First-principles data

| crystal | space group | system | functional | remark | result |
|---|---|---|---|---|---|
| α-quartz SiO2 | - | copper-zirconium pair (Cu_{i}–Zr_{Si}), charge 0, spin 1/2, about C1 symmetry, nucleus: Zr with 4 O at 1.93 to 2.00 Å and 1 Cu at 2.61 Å, part of the defect, 2.61 Å from the atom with the most spin | DD-PBE0 on HSE06 geometries | this charge is never the stable one | net spin on the atom (in its Voronoi cell) 0.249 electrons |
| polar orthorhombic HfO2 | Pca21 | tantalum-strontium pair (TaHf–SrHf), charge -2, spin 1/2, about C1 symmetry, nucleus: Hf with 7 O at 2.03 to 2.25 Å, 3.37 Å from the atom with the most spin | DD-PBE0 on HSE06 geometries | hardly checked against measurements for such a metal; the electron may be partly the host's own; the isotropic part lacks core polarization | isotropic ¹⁷⁷Hf hyperfine coupling a 8.40 MHz; axial ¹⁷⁷Hf hyperfine coupling b (A∥ = a + 2b) -0.30 MHz |